Calculated properties

| Compound | Symmetry | Case | Theory | Remark | Result |
|---|---|---|---|---|---|
| α-quartz SiO2 | P3221 | Tc on Si's site, charge +2, spin 1/2, about C2 symmetry, nucleus: O with 2 Si at 1.58 to 1.62 Å, 3.91 Å from the atom with the most spin, mean of 2 alike | r2SCAN on HSE06 geometries | - | quadrupole coupling eQVzz/h of ¹⁷O -5.23 MHz; net spin on the atom (in its Voronoi cell) 0.001 electrons |
| m-HfO$_2$ | - | v$_{\mathrm{Hf}}$-v$_{\mathrm{O}}$ complex, charge -1, spin 1/2, on the O site with 3 Hf at a mean 2.08 Å, about C1 symmetry, nucleus: O with 3 Hf at 2.04 to 2.11 Å, 2.55 Å from the atom with the most spin | r2SCAN on HSE06 geometries | this charge is never the stable one; the sign means little, as η is near 1 | quadrupole coupling eQVzz/h of ¹⁷O -0.72 MHz |